Calculated properties

magnesium aluminum oxide spinel, indium substitutional on magnesium (In(Mg)), 1 out of 8 by GGA-PBEsol → substitution energy 5.33 eV
tetragonal PbTiO3 (space group P4mm), Li substituting for Ti, 1 in 6 by LDA (remark: doubtful: it includes the strain energy of another functional's geometry) → substitution energy 8.42 eV